DFT results

## Hf₃Zr₃ZnBi₂ (P31m)
r2SCAN results
near-Fermi-level density of states (DOS, window half-width ≈ 0.4 eV): 0.560 states/eV per atom